Within r2SCAN, triclinic In2PbI5Cl [P1, #1] (remark: doubtful) is found to have a hole eff. mass (directional harmonic avg.) of 1.854 mₑ.
tetragonal Cs2GeF2Cl4 [I4/mmm, #139] was studied in LDA (remark: doubtful), where its hole eff. mass (directional harmonic avg.) equals 1.528 mₑ.